crystal & symmetry & case & theory & remark & result & lab value \\
\hline
W2Mo2SSe7 & Pm & neutral Se vacancy (site 4 of 7), 24-atom cell, from the pure elements & PET-OMAD-S (machine-learned potential) & doubtful: it includes the strain energy of another functional's geometry & formation energy E_f 3.15 eV & - \\
HgCd2S2Se & P3m1 & In at the Cd position (next to 1 S and 3 Se), substitution level 1/8 & SevenNet-l3i5 (machine-learned potential) & - & substitution energy E_sub -0.01 eV & - \\
MgGeO3 & C2/m & (001) face, t_film = 18.7 Å & DFT (PBEsol) & - & surface energy 0.69 J/m² & - \\
Nb4AsP3 & C2 & O substituting for P (site 2 of 2), 16.7% O & r2SCAN meta-GGA & - & lattice constant a 4.704 Å; lattice constant b 11.48 Å; unit-cell parameter c 4.706 Å; average bond length at the dopant site (6 nearest neighbors) 2.496 Å; relative change in volume per atom -2.830 % & - \\
Ge5C & P3m1 & (11-20) face, t_film = 5.7 Å & DFT (PBEsol) & - & E_vac − EF 4.62 eV & - \\
InAlN2 & I-42d & (110) surface, 8.3 Å film & DFT (PBE) & - & VBM depth below vacuum 5.22 eV & - \\
CaMgTe2 & P3m1 & (11-20) face, t_film = 11.8 Å & HSE06 hybrid DFT & - & VBM depth below vacuum 5.84 eV & - \\
SrCuP & P6_3/mmc & - & DFT (PBE) & - & D(E) averaged from about 0.4 eV below to about 0.4 eV above EF 0.137 states/eV per atom & - \\
Sc3InN4 & R-3m & (11-20) surface, 4.9 Å film & DFT (PBE) & - & average nearest-neighbour interatomic distance 2.191 Å; film thickness measured between the outermost atomic centers 3.513 Å; shortest interatomic contact 2.102 Å & - \\
YAuGe & P63mc & (11-20) surface, 6.7 Å film & r2SCAN meta-GGA & doubtful: it includes the strain energy of another functional's geometry & surface energy 1.42 J/m² & - \\
4H-ZnS & - & As at the S position (site 1 of 2), substitution level 1/16 & optB88-vdW & doubtful: the moment doesn't fit the electron count, so bands are partly filled on this k-mesh & total spin moment per cell 0.562 μ_B; largest local spin magnetic moment μ_spin 0.144 μ_B & - \\
ordered NiGe0.25Si0.75 & Pmm2 & As at the Si position (next to 6 Ni and 4 Si), 16.7% As-doped & DFT-LDA & - & D(E) averaged from about 0.4 eV below to about 0.4 eV above EF 0.378 states/eV per atom & - \\
In2SbI & P6_3mc & nanosheet, 1-layer-thick film & HSE06@PBE & - & computed lowest direct bandgap 1.433 eV & - \\
hexagonal diamond (C) & - & (10-11) face, slab thickness 8.7 Å, H-passivated & DFT (PBE) & - & surface formation energy with respect to the bulk and H2 molecules -0.954 J/m² & - \\
zinc-blende CdS & - & - & DFT (PBEsol) & - & birefringence Δn (ne − no) 0.000 & CdS (P63mc): size of the birefringence = 0.023 (cadmium yellow pigment) \\
ordered Si0.5Ge0.5C7 & Imm2 & - & PET-OMat-S (machine-learned potential) & - & atomic volume 7.1 Å^3/atom & - \\